When Si4CSn3 [Cm] is calculated with PBEsol, the mean distance from Sn to its nearest neighbour is 2.572 Å.

When Al2Au2MgBa [P-3m1] is calculated with PET-MAD-S 1.6 (machine-learned potential), the lowest optical phonon at the zone centre (negative if imaginary) is 54.88 cm⁻¹.

We ran MS-PBEl on Co2VSiGe [Cmcm] and found that its calculated band gap is 0.00 eV.

We ran TM on Zn6MgS7 [R3m] and found that its calculated widest gap near the Fermi level is 2.355 eV and its calculated gap between filled and empty levels is 2.355 eV.